DFT results

According to ωB97M-V/SMD//B3LYP-D4, the aqueous cleavage of the Si-N bond of Si(OSiH3)(NH2)2-NHSiH3 (a cluster model of silicon oxynitride) by HO2⁻ (keeping its O-O bond) (3 additional explicit H₂O, etchant at 1 mol L⁻¹, associative reaction path) (remark: this method missed its lab check) has a ΔEel(separated reactants → reactant complex) of -44.9 kJ/mol, an electronic energy of TS1 (Si–O bond formation) relative to the isolated reactants of -31.8 kJ/mol, an electronic energy of intermediate 1 (adduct) referenced to the infinitely separated reactants of -64.0 kJ/mol, an electronic energy of the second transition state (hydrogen transfer) with respect to the isolated reactants of -29.4 kJ/mol, an electronic energy of the adduct intermediate IM2 with respect to the separated reactants of -38.0 kJ/mol and an electronic energy of the silicon–nitrogen bond cleavage transition state (TS3) referenced to the infinitely separated reactants of -30.3 kJ/mol.

According to DD-r2SCAN, Sr on the Hf site in HfZrO4 (space group Pc) (spin magnetic moments of 2 and 1 μB in charge states +2 and +1, respectively) (remark: the same atoms are lower as another defect; the host also self-traps holes; such values missed their lab check) has an optical ionization energy (vertical) for hole detrapping from charge +2 of 2.51 eV.

At the HSE06 ΔSCF on r2SCAN+rVV10 geometries level, an N atom (in C10H29N5Ta; bonded to 2 C and Ta, and to Si of the surface; N-C 1.50 to 1.51 Å, N-Ta 2.25 Å, N-surface Si 1.84 Å) of reacted Ta(NMe2)5 (split into C8H23N4Ta (on N and Si), H (on N) and C2H6N (on Si)) on bare (0001) face of beta-Si3N4 (surface concentration Γ = 0.67 nm⁻²) (remark: its lab check passed, but had no case like this; the surface is metastable, as it has a lower form; other products may be lower) shows a N 1s core ionization energy (relative to the vacuum level of the surface with no adsorbate, calibrated using one experimental peak) of 405.23 eV and a ΔEB(N 1s) relative to the substrate line of 2.57 eV.

At the r2SCAN+rVV10 on rev-vdW-DF2 geometries level, an ordered monolayer of the carboxylic acid C7HF5O2 (R-COOH → RCOO* + ½ H2, R = pentafluorophenyl) on bare Au(111) (remark: not checked against measurements; without the herringbone reconstruction; a small difference, which magnifies errors) shows an incremental reaction energy per added molecule (2.75 → 3.43 nm⁻², negative if exothermic) of -0.9 eV and an incremental reaction energy per added molecule (3.43 → 3.92 nm⁻², negative if exothermic) of -1.1 eV.

According to DFT-r2SCAN, AlSb (F-43m) with Te on 3.12% of the Sb sites (5.4×10²⁰ cm⁻³) (periodic array of neutral dopants, at the undoped r2SCAN+rVV10 lattice, no spin-orbit coupling) (remark: not checked against measurements) has a Fermi velocity relative to that of the undoped band, corrected for supercell zone folding of 0.98, an unfolded spectral weight at the Fermi level of 92 %, a contribution of tellurium orbitals to the band on the Fermi surface (FS) of 4.0 % and a projection of the pristine host band onto the atom the dopant replaces, at the Fermi surface of 1.7 %.

At the rev-vdW-DF2 level, CH3CH2OH adsorbed on Ru(0001) precovered with 2.9 PF3 per nm² (1.02 nm² cell) shows a Bader net charge Q_ads of 0.08 e, a ΔΦ (after minus before adsorption) of -0.63 eV and a largest harmonic frequency of the adsorbed species of 3566 cm⁻¹.

At the r2SCAN molecular dynamics level, the recoil ejection of HfBr from the surface of rearranged form of bare monoclinic HfO2(001), then modified (O replaced by 2 Br: 2.8 per nm²) (kick along the outward normal to the group HfBr as a whole, which has 3 Hf-O and 1 Hf-Br bonds to the surface and whose Hf lies 2.47 Å below the highest atom, 1.06 nm² cell at 0 K, one trajectory after a recoil of 15.04 eV, the departing fragment being the kicked atoms with any ligands that hung on them, less any that have broken away) (remark: may be off, as the trajectory didn't conserve energy well) shows a local magnetic moment of the ejected fragment (atomic spheres) at 16.01 fs of 0.00 Bohr magnetons, a local magnetic moment of the ejected fragment (atomic spheres) at 32.74 fs of 0.00 Bohr magnetons, a local magnetic moment of the ejected fragment (atomic spheres) at 53.48 fs of 0.00 Bohr magnetons, a local magnetic moment of the ejected fragment (atomic spheres) at 76.13 fs of 0.00 Bohr magnetons, a local magnetic moment of the ejected fragment (atomic spheres) at 106.55 fs of 0.00 Bohr magnetons and a local magnetic moment of the ejected fragment (atomic spheres) at 145.48 fs of 0.00 Bohr magnetons.

According to DD-PBE0 on HSE06 geometries, Nb on the Zr site neighboring Sc on the Zr site in m-ZrO2 (charge -1, spin 1/2, about C1 symmetry, nucleus: Zr with 7 O at 2.06 to 2.27 Å, 3.32 Å from the atom with the most spin) (remark: hardly checked against measurements for such a metal; the isotropic part lacks core polarization) has a b(⁹¹Zr) (axial hf coupling, A∥ = a + 2b) of -0.39 MHz.

At the HSE06 on r2SCAN+rVV10 geometries level, rock-salt ZnO with 8.33% Ga substitution and 4.17% compensating cation vacancies (both per cation site) (unstressed, disorder represented by a single Zn42Ga4O48 quasirandom cell) (remark: this method missed its lab check) shows a calculated electronic band gap (counting any defect levels) of 2.9 eV.

At the HSE06 ΔSCF on r2SCAN+rVV10 geometries level, a surface In atom (bonded to 3 P, and to N of the adsorbate; 0.3 Å below the adsorbate-free surface's top heavy atom) beside intact adsorbed SiMe3(NHSiMe3) on clean InP(110) slab (surface concentration Γ = 0.68 nm⁻²) (remark: its lab check passed, but had no case like this; its calibration, in a metal, may not carry over) shows an In 3d5/2 core ionization energy (relative to the vacuum level of the surface with no adsorbate, calibrated using one experimental peak) of 449.34 eV.

According to r2SCAN+rVV10, the reaction Bi(CH3)3(g) → Bi(CH3)2* + CH3* (dissociative adsorption; Bi(CH3)2 goes to the P atom and CH3 to the Ga atom) at two bonded surface atoms (bare Ga and bare P) on bare GaP (110) surface (cell area 1.25 nm²) (remark: charges from the smooth valence density) has a Bader atomic charge on the reacting P centre at the saddle point of -0.89 e, a Bader atomic charge on the reacting Ga centre at the saddle point of 0.94 e, a Bader atomic charge on the reacting Bi centre at the saddle point of 1.16 e and a Bader atomic charge on the reacting C centre at the saddle point of -0.42 e.

At the DFT-r2SCAN level, InN (space group P63mc) with 1.39% C occupancy of the In sites (4.5×10²⁰ C atoms per cm³) (periodic array of neutral dopants, at the undoped r2SCAN lattice, site symmetry m) (remark: not checked against measurements) shows a ⟨dNN⟩ around C of 1.817 Å, a shortest nearest-neighbour bond length at the carbon atom of 1.403 Å, a d_max(C–NN) of 3.027 Å, a magnitude of the C off-centring from the lattice site of 0.71 Å, a mean undoped-host bond length at the substitution site of 2.163 Å and a mean lattice strain Δa/a on cell relaxation of -0.177 %.